DFT results

crystal & symmetry & theory & result \\
\hline
CaMnO2 & P4/mmm & r2SCAN & energy width of the spin-wave spectrum 20 meV; maximum spin-wave velocity 8.1 km/s; spin-wave velocity along the slowest direction 6.2 km/s \\
Ti4Mn3Au & P4/mmm & r2SCAN & energy width of the spin-wave spectrum 521 meV; spin-wave stiffness constant D 1570 meV Å²; exchange stiffness coefficient 8.7 pJ/m \\
Hf$_{3}$Fe$_{2}$Ag intermetallic & P4/mmm, tetragonal & r2SCAN & energy width of the spin-wave spectrum 399 meV; maximum spin-wave velocity 29 km/s; spin-wave velocity along the slowest direction 22 km/s \\
CuMnWO$_{6}$ (copper manganese tungsten oxide) & P4$_{2}$nm, tetragonal & r2SCAN & energy width of the spin-wave spectrum 77 meV \\